Calculations on P in bcc Mo (at the Σ13 (510)[001] STGB) (solute in interstitial positions, 3.95 per nm² of boundary area) with LAK + Landauer transport (remark: the same calculation in r2SCAN missed its lab check on pure metals' clean boundaries; may not be converged) yield a specific resistance added to the clean boundary's of 0.331 fΩ m², a specific resistance of 0.956 fΩ m², a mean electron reflection probability of 53.3 % and a Landauer conductance per area of 0.5577 ×10¹⁵ S/m².
With LAK + Landauer transport, we obtain for interstitial C at the hcp Ru (12 -10 -2 3)/(-4 -6 10 13) asymmetric 53° boundary (ML-potential energy ranking 104 of 123 (1 = lowest energy), solute loading 0.77 atoms per nm²) (remark: the same calculation in r2SCAN missed its lab check on pure metals' clean boundaries) a specific resistance added to the clean boundary's of -0.017 fΩ m², a specific resistance of 0.779 fΩ m², a mean electron reflection probability (incident from the (12 -10 -2 3) grain) of 51.6 %, a mean electron reflection probability (incident from the (-4 -6 10 13) grain) of 58.9 % and a Landauer conductance per area of 0.7101 ×10¹⁵ S/m².
Calculations on Ta at the Σ9 (221)[1-10] symmetric tilt grain boundary in fcc Cu (substituting for Cu, 2.61 solute atoms per nm²) with r²SCAN + Landauer transport (remark: this method missed its lab check on pure metals' clean boundaries; may not be converged) yield a specific resistance added to the clean boundary's of 0.546 fΩ m², a specific resistance of 0.795 fΩ m², a mean electron reflection probability of 47.6 % and a Landauer conductance per area of 0.5981 ×10¹⁵ S/m².
Calculations on F in an interstitial site of the Σ3 (111)[11̄0] symmetric tilt boundary of CsCl-type RuAl (boundary loaded with 6.49 solute atoms per nm²) with PBEsol + Landauer transport (remark: the same calculation in r2SCAN missed its lab check on pure metals' clean boundaries; the functionals differ widely on the added resistance; may not be converged) yield a specific resistance added to the clean boundary's of 0 fΩ m², a specific resistance of 1.50 fΩ m², a mean electron reflection probability of 67.5 % and a Landauer conductance per area of 0.4502 ×10¹⁵ S/m².
With LAK + Landauer transport, we obtain for Al solute at the fcc Rh Σ3 (112)[11̄0] STGB (replacing Rh, 1.41 solute atoms per nm²) (remark: the same calculation in r2SCAN missed its lab check on pure metals' clean boundaries; may not be converged) a specific resistance added to the clean boundary's of 0.066 fΩ m², a specific resistance of 0.413 fΩ m², a mean electron reflection probability of 49.1 % and a Landauer conductance per area of 1.188 ×10¹⁵ S/m².
Calculations on the Al-on-Ni substitutional defect at a CsCl-type NiAl asymmetric grain boundary (Σ27, 35.4°, (1 4̄ 1)/(1̄1 4̄ 5)) (3.83 antisite defects per nm², lowest-energy structure found) with LAK + Landauer transport (remark: the same calculation in r2SCAN missed its lab check on pure metals' clean boundaries; includes any change in the boundary's own structure) yield a specific resistance added to the clean boundary's of 0.243 fΩ m².